hexagonal NbV4MoC6 (P-6m2, No. 187) was studied in PBEsol, where its average DOS within approximately ±0.4 eV of the Fermi level equals 0.794 states/eV per atom, its degree of spin polarisation around EF equals -0.50 % and its highest spin magnetic moment among all atomic sites equals 0.120 μB. orthorhombic RhCu (Pmmn, No. 59) was studied in r²SCAN (remark: doubtful: it includes the strain energy of another functional's geometry), where its total energy with respect to the P-6m2-ordered phase equals -23.96 meV atom⁻¹. CdZnO2 (P3m1) (-1% uniaxial strain along [0001]) was studied in HSE06, where its calculated band gap equals 1.25 eV. AlB2-type yttrium diboride (-1% (0001) biaxial strain) was studied in PBEsol, where its average DOS within approximately ±0.2 eV of the Fermi level equals 0.341 states/eV per atom and its mean carrier speed at the Fermi energy equals 5.987 10⁵ m/s. Within LDA, orthorhombic SnZnO2 (Pmma, No. 51) is found to have an E_f of -1.24 eV atom⁻¹. hexagonal MoRu (P-6m2, No. 187) (-0.8% (0001) biaxial strain) was studied in LDA (remark: without LO-TO splitting), where its top zone-centre optical mode equals 175 cm⁻¹. When SnO2 (rutile, P42/mnm) is measured, the highest zone-centre phonon is 782 cm⁻¹ (single crystal, B2g, Raman active). tetragonal tin(IV) oxide (P4_2/nmc, No. 137) was studied in PBE (remark: without LO-TO splitting), where its top zone-centre optical mode equals 682 cm⁻¹. delta′-NbN (P63/mmc) (at 5 GPa) was studied in r²SCAN, where its average DOS within approximately ±0.2 eV of the Fermi level equals 0.179 states/eV per atom and its mean carrier speed at the Fermi energy equals 4.485 10⁵ m/s. Within PBE, orthorhombic WTi3Si4 (Pmm2, No. 25) (ε_[001] = -4.5%, uniaxial) is found to have a volume per atom of 14.7 Å^3/atom. Within PBEsol, orthorhombic YScInN3 (Imm2, No. 44) is found to have an E_f of -1.23 eV atom⁻¹. Ag2PdO2 (Immm) (+0.75% shear strain between [010] and [001]) was studied in PBEsol, where its avg. NN distance rNN equals 2.126 Å, its minimum first-shell coordination distance d_min of Ag equals 2.249 Å and its maximum distance from Ag to its first-shell neighbors equals 2.251 Å. rhombohedral TaCo3 (R-3m, No. 166) (+2.4% (0001) biaxial strain) was studied in PET-OMAD-S (machine-learned potential), where its strain energy per atom equals 17.99 meV atom⁻¹ and its average in-plane stress (tensile positive) equals 9.968 GPa.